Q: What does transition-state theory on optB88-vdW//r2SCAN+rVV10 (no better than guessing on published processes) give for the initial uptake of tetrakis(ethylmethylamido)hafnium with no inhibitor on bare Cu(111) versus amorphous Al2O3 with 7.2 OH per nm² (precursor at 10 Pa) (remark: r2SCAN+rVV10 missed its lab check on sticking probabilities; first steps on ideal surfaces, not a film's selectivity; one patch of a glass that a learned potential made; the slab has a lower form; this approach missed its lab check on selectivity; uptake on Al2O3 may be too high; uptake on Cu(111) may be too high)?
A: The log10 of the uptake rate on Cu(111) over that on Al2O3 (150 °C) is 0.0, the log10 of the uptake rate on Cu(111) over that on Al2O3 (250 °C) is 0.0 and the log10 of the uptake rate on Cu(111) over that on Al2O3 (350 °C) is -0.3.